{"compound": "tetragonal CrAl4 intermetallic", "space_group": "#87", "system": "in the ferromagnetic phase", "method": "vdW-DF-cx", "density of electronic states g(E) within roughly 0.4 eV on either side of the Fermi level [states/eV per atom]": 0.513, "spin polarisation near the Fermi level [%]": -8.14, "largest local magnetic moment (spin contribution) [Bohr magnetons]": 0.437}
{"compound": "monoclinic Rh6SnPb intermetallic", "space_group": "#8", "method": "mBEEF", "density of electronic states g(E) within roughly 0.4 eV on either side of the Fermi level [states/eV per atom]": 1.016}
{"compound": "orthorhombic PdSiTe", "space_group": "#29", "system": "(100)-plane biaxial strain: +3%", "method": "DFT (r2SCAN)", "remark": "doubtful: the average over energy may be far from the value at the Fermi level itself, and can even change the other way", "density of electronic states g(E) within roughly 0.4 eV on either side of the Fermi level [states/eV per atom]": 0.203}
{"compound": "C10H12Cl2AgN4O2", "space_group": "P-1", "system": "at 1.5 GPa", "method": "DFT (LDA)", "remark": "doubtful: the average over energy may be far from the value at the Fermi level itself, and can even change the other way", "density of electronic states g(E) within roughly 0.4 eV on either side of the Fermi level [states/eV per atom]": 0.087}
{"compound": "Fe2Ni5Pd5", "space_group": "Pmm2", "system": "Pmm2 order with 67% unlike pairs", "method": "BEEF-vdW", "density of electronic states g(E) within roughly 0.4 eV on either side of the Fermi level [states/eV per atom]": 0.975, "spin polarisation near the Fermi level [%]": -64.19, "largest local magnetic moment (spin contribution) [Bohr magnetons]": 3.131}
{"compound": "NbMoWReSe8", "space_group": "Pmm2", "system": "+0.75% biaxial strain in the (010) plane", "method": "GFN1-xTB (tight binding)", "density of electronic states g(E) within roughly 0.4 eV on either side of the Fermi level [states/eV per atom]": 0.488, "E_strained − E_unstrained [meV/atom]": 0.945, "mean in-plane stress σ∥ (positive = tensile) [GPa]": 0.900}
{"compound": "monoclinic VSn2TaTe7Se", "space_group": "#6", "system": "at 8 gigapascals", "method": "r2SCAN-L", "density of electronic states g(E) within roughly 0.4 eV on either side of the Fermi level [states/eV per atom]": 0.475}
{"compound": "orthorhombic Sc8Ru6CoRh intermetallic", "space_group": "#65", "system": "uniaxially strained by +4.5% along [010], zero transverse strain", "method": "DFT (PBEsol)", "density of electronic states g(E) within roughly 0.4 eV on either side of the Fermi level [states/eV per atom]": 0.847, "E_strained − E_unstrained [meV/atom]": 23.70, "uniaxial normal stress (compression negative) [GPa]": 10.15}
{"compound": "Hf2ZrCo9", "space_group": "R-3m", "method": "DFT (LDA)", "density of electronic states g(E) within roughly 0.4 eV on either side of the Fermi level [states/eV per atom]": 1.530}
{"compound": "tetragonal Pt9AlSn2 intermetallic", "space_group": "#123", "method": "DFT (r2SCAN)", "density of electronic states g(E) within roughly 0.4 eV on either side of the Fermi level [states/eV per atom]": 0.388}
{"compound": "tetragonal NbVAu8Ag2 intermetallic", "space_group": "#123", "method": "r2SCAN-L", "density of electronic states g(E) within roughly 0.4 eV on either side of the Fermi level [states/eV per atom]": 0.531}
{"compound": "trigonal tantalum niobium tungsten carbide TaNb6WC4", "space_group": "#156", "system": "(0001)-plane biaxial strain: -0.5%", "method": "DFT (PBEsol)", "density of electronic states g(E) within roughly 0.4 eV on either side of the Fermi level [states/eV per atom]": 0.443, "E_strained − E_unstrained [meV/atom]": 1.097, "mean in-plane stress σ∥ (positive = tensile) [GPa]": -2.715}
{"compound": "tetragonal niobium chromium carbide Nb3Cr5C4", "space_group": "#99", "system": "nonmagnetic calculation", "method": "DFT (PBEsol)", "density of electronic states g(E) within roughly 0.4 eV on either side of the Fermi level [states/eV per atom]": 0.709, "energy relative to the FM-initialized state [meV per Cr atom]": 25.54}
{"compound": "trigonal hafnium zirconium vanadium nitride Hf3Zr2VN6", "space_group": "#156", "system": "(0001)-plane biaxial strain: -1%", "method": "DFT (PBEsol)", "density of electronic states g(E) within roughly 0.4 eV on either side of the Fermi level [states/eV per atom]": 0.389, "E_strained − E_unstrained [meV/atom]": 3.802, "mean in-plane stress σ∥ (positive = tensile) [GPa]": -5.822}
{"compound": "tetragonal MgRh4Al3 intermetallic", "space_group": "#141", "method": "DFT (r2SCAN)", "density of electronic states g(E) within roughly 0.4 eV on either side of the Fermi level [states/eV per atom]": 0.183, "energy relative to the ordered P4/mmm structure [meV/atom]": -0.420}
{"compound": "monoclinic Co4PdPt intermetallic", "space_group": "#8", "system": "nonmagnetic calculation", "method": "hybrid DFT (HSE06)", "density of electronic states g(E) within roughly 0.4 eV on either side of the Fermi level [states/eV per atom]": 0.551}